First-principles data

Task: estimate the r2SCAN result for the (0001) face of Au3Cu [P63/mmc] (film thickness 11.7 Å).
Answer: surface energy per unit area 0.90 J m-2

Q: What does HSE06 give for the (010) face of Ni3Si4 [C2/m] (film thickness 3.6 Å) (remark: doubtful: it includes the strain energy of another functional's geometry)?
A: The surface energy per unit area is 1.55 J m-2.